With r2SCAN on HSE06 geometries, we obtain for Sr on Hf's site next to a vacancy of O in monoclinic HfO2 (P21/c) (charge +1, spin 1/2, on the O site with 3 Hf at a mean 2.08 Å, about C1 symmetry, nucleus: O with 2 Hf at 2.06 to 2.21 Å and 1 Sr at 2.34 Å, with the most spin) (remark: this charge is never the stable one; in a test radical the isotropic part was over 25% off the all-electron value) an isotropic ¹⁷O hyperfine coupling a of -86.7 MHz and an axial ¹⁷O hyperfine coupling b (A∥ = a + 2b) of -96.0 MHz.
Calculations on the Ca_Al–Ge_Al pair in alpha-alumina (R-3c, no. 167) (charge +1, spin 1/2, about C1 symmetry, nucleus: O with 4 Al at 1.87 to 2.18 Å and 1 O at 2.12 Å, with the most spin) with hybrid DFT (HSE06) yield an isotropic ¹⁷O hyperfine coupling a of -59.9 MHz, an axial ¹⁷O hyperfine coupling b (A∥ = a + 2b) of -80.9 MHz, a quadrupole coupling eQVzz/h of ¹⁷O of -8.34 MHz, a field-gradient asymmetry η of 0.40, a net spin on the atom (in its Voronoi cell) of 0.490 electrons and a net s spin on the atom (in its PAW sphere) of 0.011 electrons.
With r2SCAN on HSE06 geometries, we obtain for the Hf_Zr–O_i pair in monoclinic zirconia (P21/c, no. 14) (charge -1, spin 1/2, about C1 symmetry, nucleus: O with 2 O at 2.04 to 2.33 Å and 3 Zr at 2.11 to 2.35 Å, part of the defect and with the most spin) (remark: this charge is never the stable one; in a test radical the isotropic part was over 25% off the all-electron value) an isotropic ¹⁷O hyperfine coupling a of -87.5 MHz and an axial ¹⁷O hyperfine coupling b (A∥ = a + 2b) of -93.4 MHz.
Calculations on the point defect Al_Y in cubic yttrium oxide (charge +1, spin 1/2, on the Y site with 6 O at a mean 2.28 Å, about C1 symmetry, nucleus: O with 4 Y at 2.23 to 2.36 Å, 2.76 Å from the atom with the most spin) with r2SCAN on HSE06 geometries (remark: in a test radical the isotropic part was over 25% off the all-electron value) yield an isotropic ¹⁷O hyperfine coupling a of -17.3 MHz and an axial ¹⁷O hyperfine coupling b (A∥ = a + 2b) of -14.7 MHz.
Calculations on Ca on Ga's site next to Zn on Ga's site in beta-Ga2O3 (C2/m) (charge -1, spin 1/2, on the Ga site with 4 O at a mean 1.84 Å and the Ga site with 6 O at a mean 2.00 Å, about C1 symmetry, nucleus: O with 1 Ga at 1.86 Å, 1 Zn at 1.97 Å and 1 Ca at 2.24 Å, with the most spin) with hybrid DFT (HSE06) yield an isotropic ¹⁷O hyperfine coupling a of -58.9 MHz, an axial ¹⁷O hyperfine coupling b (A∥ = a + 2b) of -123 MHz, a quadrupole coupling eQVzz/h of ¹⁷O of -12.8 MHz, a field-gradient asymmetry η of 0.43, a net spin on the atom (in its Voronoi cell) of 0.805 electrons and a net s spin on the atom (in its PAW sphere) of 0.013 electrons.
Calculations on N on O's site next to Ta on Hf's site in HfZrO4 (Pc) (polar orthorhombic phase, Hf and Zr in alternate (001) planes, charge +1, spin 1/2, on the O site with 2 Hf and 1 Zr at a mean 2.11 Å, about C1 symmetry, nucleus: O with 1 Ta at 2.15 Å, 2 Zr at 2.17 to 2.31 Å, 1 Hf at 2.18 Å and 1 O at 2.46 Å, 2.63 Å from the atom with the most spin) with DD-PBE0 on HSE06 geometries (remark: this charge is never the stable one) yield an isotropic ¹⁷O hyperfine coupling a of -18.4 MHz, an axial ¹⁷O hyperfine coupling b (A∥ = a + 2b) of -7.67 MHz, a quadrupole coupling eQVzz/h of ¹⁷O of -2.61 MHz and a net spin on the atom (in its Voronoi cell) of 0.045 electrons.